Q: What does DFT-r2SCAN give for LaPt4In6 [I-42m]?
A: The average QTAIM charge of La is 1.59 e, the average QTAIM charge of Pt is -1.21 e and the average QTAIM charge of In is 0.54 e.

Q: What does DFT-r2SCAN give for CuGa5 [Cmmm]?
A: The average QTAIM charge of Cu is -0.25 e and the average QTAIM charge of Ga is 0.05 e.

Q: What does DFT-r2SCAN give for RbNiUS4 [P2_1/m]?
A: The average QTAIM charge of Rb is 0.84 e, the average QTAIM charge of Ni is 0.62 e, the average QTAIM charge of U is 2.13 e and the average QTAIM charge of S is -0.90 e.

Task: estimate the r²SCAN+rVV10 result for C16H13Cl3N2O3S [P-1].
Answer: average QTAIM charge of C 0.32 e, average QTAIM charge of H 0.09 e, average QTAIM charge of O -1.19 e, average QTAIM charge of N -1.29 e, average QTAIM charge of S 0.32 e and average QTAIM charge of Cl -0.17 e

Q: What does DFT-r2SCAN give for CaZn2In [Pmma]?
A: The average QTAIM charge of Ca is 1.33 e, the average QTAIM charge of Zn is -0.31 e and the average QTAIM charge of In is -0.70 e.

Q: What does r²SCAN+rVV10 give for La6As2Se3S [C2/m]?
A: The average QTAIM charge of La is 1.59 e, the average QTAIM charge of As is -1.80 e, the average QTAIM charge of Se is -1.46 e and the average QTAIM charge of S is -1.59 e.

Task: estimate the DFT-r2SCAN result for ScZr3Nb [P-1].
Answer: average QTAIM charge of Sc 1.10 e, average QTAIM charge of Zr -0.06 e and average QTAIM charge of Nb -0.93 e

Task: estimate the DFT-r2SCAN result for La3CoSiS7 [P6_3].
Answer: average QTAIM charge of La 1.93 e, average QTAIM charge of Co 0.64 e, average QTAIM charge of Si 2.72 e and average QTAIM charge of S -1.31 e